With r2SCAN+rVV10, we obtain for a free-standing (001) slab of monoclinic (P21/c) Hf$_{0.5}$Zr$_{0.5}$O$_2$ with 4 cation layers (alternating planes of hafnium and zirconium, uptake of 2 H$_2$O per 27 Å² cell on each face) (remark: not checked against measurements; sensitive to the arrangement of H) an avg. bond length (cation layer no. 1 from the higher-vacuum-level surface) of 2.139 Å, an avg. bond length (cation layer no. 2 from the higher-vacuum-level surface) of 2.131 Å, an avg. bond length (cation layer no. 3 from the higher-vacuum-level surface) of 2.131 Å and an avg. bond length (cation layer no. 4 from the higher-vacuum-level surface) of 2.139 Å.